Computed values

Task: estimate the PET-OMat-S (machine-learned potential) result for Zr3Hf3Ge2Si (#189).
Answer: lowest optical phonon at the zone centre (negative if imaginary) 79.91 cm⁻¹

Q: What does PET-OMat-S (machine-learned potential) give for Pd2F5 (#15)?
A: The lowest optical phonon at the zone centre (negative if imaginary) is 70.95 cm⁻¹.